First-principles data

ordered NaCl₀.₈Br₀.₂(1 1 0) surface [C2/m, no. 12], 11.4 Å thin film / HISS / ionization potential (IP) 7.80 eV
In3Ga4P7 [R3m], Al substituting for Ga (site 4 of 4), 1 in 12 / HSEsol / theoretical maximum gap around the Fermi energy 1.587 eV / theoretical HOMO-LUMO energy gap ΔE_HL 1.587 eV